Simulation summary

When the etch step (*N)2(*NH)GaCl → the surface without it + GaCl(g) (GaCl leaving; once the site has reacted with 1 HCl) on uncovered GaN (10-10) crystal face (lateral cell size: 0.99 nm²) is calculated with rev-vdW-DF2//r2SCAN+rVV10 (remark: not checked against measurements; it's only for a move to another site), the reaction energy (to the adsorbed products, before desorption) is 3.19 eV. We ran ωB97M-V//r2SCAN+rVV10 on the reaction [C4H10O3P]* + Ru(tmm)(CO)3 → [C4H10O3P]Ru(tmm)(CO)2* + CO (Ru(tmm)(CO)3 = tricarbonyl(trimethylenemethane)ruthenium) at a full inhibitor layer of butylphosphonic acid (bound by BuPO3H2 + OH* → PC4H10O3* + H2O; 3.3 per nm²), less one molecule per cell, on amorphous HfO2 with 6.7 OH per nm² (1.19 nm² cell) (remark: not checked against measurements; one patch of a glass that a learned potential made) and found that its reaction energy (from the separated reactants to the adsorbed products) is 0.33 eV. When the reaction C2H5* → CH3* + CH2* on Si-terminated MnP-type RhSi(011) (axes b < a < c) is calculated with r2SCAN+rVV10//rev-vdW-DF2 (remark: not checked against measurements), the reaction energy (each species adsorbed separately) is 0.25 eV. When the elementary step Ru(PF3)* + * → Ru* + PF3* on Ru(0001) is calculated with r2SCAN+rVV10//rev-vdW-DF2 (remark: this method puts whole depositions too far uphill; a bond is so stretched that an adsorbate may be little more than its pieces; a ligand is bound by another atom than usual), the reaction energy (each species adsorbed separately) is 0.00 eV. When the reaction Rh(CH2CHCHCH2)(Cp)* → Rh(Cp)* + CH2CHCHCH2* on Rh(111) is calculated with rev-vdW-DF2 (remark: this method puts whole depositions too far uphill), the reaction energy (each species adsorbed separately) is -0.54 eV. When splitting of chemisorbed TaCl5 into adsorbed TaCl4 and a chlorine adatom on Al-terminated Al3Ta(110) is calculated with r2SCAN+rVV10//rev-vdW-DF2 (remark: this method puts whole depositions too far uphill; the program warned about an electronic state), the reaction energy (each species adsorbed separately) is -0.86 eV. When SiH2N(CH3)2* → N(CH3)2* + SiH2* on Si-terminated PtSi(011) (lattice parameters b < a < c) is calculated with optB88-vdW//rev-vdW-DF2 (remark: not checked against measurements), the reaction energy (each species adsorbed separately) is 0.14 eV. We ran rev-vdW-DF2//r2SCAN+rVV10 on the reaction Hf(NMe2)4 → Hf(NMe2)3* + NMe2* (Hf(NMe2)4 = tetrakis(dimethylamido)hafnium) at a full inhibitor layer of bis(dimethylamino)dimethylsilane (bound by SiMe2(NMe2)2 + H* → SiC4H12N* + C2H7N; 1.4 per nm²), less one molecule per cell, on native copper oxide modeled as Cu2O(100) with 5.6 bridging OH nm⁻² (1.43 nm² periodic slab model) (remark: not checked against measurements; in the adsorbed product the ligand only bridges to the surface) and found that its reaction energy (from the separated reactants to the adsorbed products) is -1.08 eV. We ran RPBE//rev-vdW-DF2 on the reaction CH3Cl* → CH3* + Cl* on Ni/Si-terminated NiSi(111) (remark: not checked against measurements) and found that its reaction energy (each species adsorbed separately) is -2.44 eV. We ran rev-vdW-DF2//r2SCAN+rVV10 on the reaction GeH4 → GeH3* + H* on Si0.5Ge0.5(100)-(2×1), with one Cl on each dimer atom (1.22 nm² cell) (remark: not checked against measurements; one random arrangement of the alloy) and found that its reaction energy (from the separated reactants to the adsorbed products) is 0.37 eV. When the reaction B-N + H2 → B-H + H-N of one molecule with one B-N bond in SiBCN glass (H atomic fraction 8%, model stoichiometry Si28B24N54C8H10) (lowest located in a site search for this bond type) is calculated with rev-vdW-DF2 on r2SCAN+rVV10 geometries (remark: the same calculation in r2SCAN+rVV10 missed its lab check on reaction energies; the glass is a bond-switching model; this glass's gap and easiest reactions may be those of defects), the reaction energy (from the free gas and the empty glass, negative if favourable) is -1.42 eV. We ran r2SCAN+rVV10 on the etch step (*N)2SiF2 + HF(g) → (*N)SiF3 + *NH (HF breaking the Si-N back bond; once the site has reacted with 1 HF; the site also has a dative bond to *NH2) on β-phase Si3N4 (0001) surface functionalized with fluorine at 6.0 atoms/nm² and NH at 6.0 groups/nm² (lateral cell size: 1.50 nm²) (remark: not checked against measurements; other bonds change too) and found that its reaction energy (from the separated reactants to the product) is -1.72 eV and its reaction energy (from the separated reactants to the product, at the best site found) is -1.72 eV.